Simulation summary

| Formula | Space group | System | Theory | Remark | Result | observed |
|---|---|---|---|---|---|---|
| monoclinic CuF2 | P21/c | (010) surface, 4.6 Å film | r2SCAN+D3(BJ) | - | average DOS within approximately ±0.2 eV of the Fermi level 0.843 states/eV per atom | - |
| 2H-AlP | - | Ga dopant on an Al site, 1 in 18 | HSE06@PBE | - | calculated maximum bandgap in the neighbourhood of the Fermi energy 2.736 eV; calculated energy separation between the highest filled and lowest empty states 2.736 eV | undoped AlP (F-43m): band gap 2.5 eV (300 K) |
| Al1 Ga1 N2(11-20) surface | P3m1, trigonal | 4.7 Å film | HSE06@PBE | - | electron affinity 3.5 eV | - |
| Mo2 S5 Se3 W2 | Pm, monoclinic | neutral Se-on-Mo antisite defect (next to 5 S and 1 Se), 24-atom cell, from the pure elements | PBE+D3(BJ) | - | formation energy E_f 6.0 eV | - |
| Ge3 N8 Si3 | R3, rhombohedral | S dopant on a N site (next to 3 Si), 1 in 16 | MACE-MPA-0 (machine-learned potential) | - | substitution energy 1.8 eV | - |
| SiGe | P3m1 | neutral Ge vacancy (site 1 of 4), 32-atom cell | GFN1-xTB (tight binding) | - | calculated energy separation between the highest filled and lowest empty states 0.000 eV | - |
| Ir2 Li1 Na1 O12 Sr6 | R32, rhombohedral | - | MACE-MPA-0 (machine-learned potential) | - | incompressibility 94 GPa | - |
| Al2 As2 Ga1 P1 | Cm, monoclinic | neutral P-on-Ga antisite defect, 36-atom cell, from the pure elements | PBEsol | - | formation energy E_f 2.4 eV | - |
| N4 Ti3 Zr1 | Pm-3m, cubic | neutral Zr-on-Ti antisite defect, 32-atom cell, from the pure elements | PBEsol | - | formation energy E_f 0.1 eV | - |
| Al2 In1 P3 | P3m1, trigonal | neutral Al-on-P antisite defect (next to 1 Al and 3 In), 24-atom cell | HSE06 | doubtful | total spin magnetic moment of the cell 0.500 μB; maximum local spin moment 0.048 μB | - |
| fcc Ru | - | neutral vacancy, 27-atom cell, from the pure elements | GFN1-xTB (tight binding) | - | formation energy E_f 0.7 eV | - |
| C2 Nb1 Ta1(11-20) surface | P-6m2, hexagonal | 9.2 Å film | PBE | - | specific surface energy 2.4 J m⁻² | - |
| Cd1 Hg1 Te2 | P3m1, trigonal | - | optB86b-vdW | doubtful: it includes the strain energy of another functional's geometry | formation enthalpy -0.2 eV per atom | - |
| beta-Ge3N4 | P63/m, hexagonal | - | HSE06 | - | calculated lowest direct bandgap 3.238 eV | - |
| Nb1 Se8 Ta1(110) surface | P422, tetragonal | 8.3 Å film | r2SCAN+D3(BJ)-ATM | doubtful: it includes the strain energy of another functional's geometry | specific surface energy 0.2 J m⁻² | - |
| In2GaAs3 | P3m1 | (11-20) surface, 8.4 Å film | HSE06 | - | calculated electronic band gap 1.6 eV | - |